First-principles data

formula & space group & system & functional & remark & result & measured \\
\hline
TiNiSb & F-43m & - & r²SCAN & - & heat of formation -0.55 eV/atom & - \\
K₂HfO₃ (potassium hafnium oxide) & P6₃/mcm & - & HSE06 & - & calculated band gap 5.77 eV & - \\
Mn₄RuGe (manganese ruthenium germanide) & Cmmm & - & r²SCAN & - & rigidity modulus 46 GPa; tensile modulus 122 GPa & - \\
Rb2Mn3Te4 & Ibam & temperature: 300 & Boltzmann equation in PET-OMat, on a structure that the potential relaxed and DFT didn't & without scattering by spins & isotropic average of the lattice thermal conductivity κ_l at 300 K from MLP-based BTE calculations 0.50 W/(m K); lattice thermal conductivity (LTC) along the highest-LTC direction, MLFF-based BTE, 300 K 0.64 W/(m K); MLIP-BTE phonon thermal conductivity at 300 K, minimised over all directions 0.28 W/(m K); max/min LTC anisotropy at 300 K (MLIP-BTE) 2.29; average isotopically pure lattice thermal conductivity at 300 K (BTE, machine-learning potential) 0.50 W/(m K); lattice contribution to the a-axis thermal conductivity at 300 K (MLFF + BTE) 0.64 W/(m K) & - \\
HfNbO₄ (hafnium niobium oxide) & I4₁md & - & Boltzmann equation in the hybrid HSE06 & without scattering by spins & ratio of maximum to minimum directional lattice thermal conductivity at 300 K from the Boltzmann transport equation with HSE06 1.15; phonon thermal conductivity κ_ph in the direction where it is lowest, from the Boltzmann equation with HSE06 at 300 K 10.40 W/(m K); average lattice thermal conductivity at 300 K (HSE06) 10.9 W/(m K) & - \\
zircon-type ZrSiO₄ & - & - & r²SCAN & - & density 4.63 g/cm3; ΔE vs. competing phases -40 meV per atom; cohesive energy 7.04 eV/atom & density = 4.68 g/cm³ (zircon, 298 K, approximate) \\
Ruddlesden–Popper Zr₂Ba₃O₇ & - & - & r²SCAN & - & r²SCAN fraction of the positive part of CTE(300 K) compensated by modes with γ_i < 0 0.00 %; r2SCAN full-QHA average linear CTE at 300 K 9.2 10⁻⁶/K; maximum coefficient of linear thermal expansion in any direction at 300 K (r2SCAN) 10.5 10⁻⁶/K; r²SCAN coefficient of thermal expansion along the direction of lowest expansion at 300 K 7.7 10⁻⁶/K; thermal expansion coefficient along the axis of lowest expansion at 300 K calculated with r2SCAN 7.7 10⁻⁶/K; r2SCAN thermal expansion anisotropy α_max − α_min over the three axes at 300 K 2.8 10⁻⁶/K & - \\
Sm₃CdN (samarium cadmium nitride) & Pm-3m & - & HSE06 & 4f levels left out & calculated band gap 0.00 eV & - \\